Within r2SCAN on r2SCAN+rVV10 geometries, a surface Co atom (bonded to 9 Co, and to Cl of the adsorbate; level with the adsorbate-free surface's top heavy atom; one of 6 alike) beside reacted GaCl3 (split into ClGa (on Co) and 2 × Cl (on Co)) on clean Co(0001) (surface concentration Γ = 1.19 nm⁻²) (remark: other products may be lower) is found to have a ground-state partial charge on Co from Bader analysis of 0.16 e, a Bader charge on Co in the core-hole state, including the charge of the hole of 0.03 e, a site-resolved Co spin moment in the electronic ground state of 1.88 μ_B and a local spin magnetic moment on Co in the core-hole state of 0.53 μ_B.
A surface Co atom (bonded to 7 Si, and to Ta of the adsorbate; 0.4 Å below the adsorbate-free surface's top heavy atom) beside intact adsorbed TaF5 on bare CoSi2(111), ending in a Si-Co-Si trilayer (coverage 0.91 per nm²) was studied in r2SCAN on r2SCAN+rVV10 geometries (remark: partly dissociated, with a bond stretched by over 18%), where its ground-state partial charge on Co from Bader analysis equals -1.27 e and its Bader charge on Co in the core-hole state, including the charge of the hole equals -0.98 e.